Simulation summary

| Compound | Symmetry | Theory | Average volume per atom [Å³/atom] |
|---|---|---|---|
| RhNiF6 | Fm-3m | r2SCAN+U | 14.8 |
| CuBiAg2F8 | P-1 | r2SCAN+U | 14.1 |
| Ga3CoSc3Ge2 | P-62m | r²SCAN | 16.6 |
| In3Zr2Hf3 | Pmmm | r²SCAN | 21.8 |
| Be2CeBa2As4 | C2/m | r2SCAN+rVV10 | 24.6 |
| Ga2InBa2Sb4 | C2/m | r2SCAN+rVV10 | 30.6 |
| CsTlSiTe2S | C2/m | r2SCAN+rVV10 | 35.9 |
| Ag14AuZn | Amm2 | r²SCAN | 17.1 |
| Ag3CuF7 | Cm | r²SCAN | 13.5 |
| Cu5Au2Zn2 | C2 | r²SCAN | 13.3 |
| SnMnSb | Fddd | r²SCAN | 21.4 |
| Pt2MgGe | Cmcm | r²SCAN | 16.1 |
| LaCs3Sb2O6 | P-3m1 | r²SCAN | 23.5 |
| C14H11ClO2 | P-1 | r2SCAN+rVV10 | 9.7 |
| MoLiSb2O8 | Cmmm | r2SCAN+U | 11.3 |
| PbCd2Th | P4/mmm | r²SCAN | 26.7 |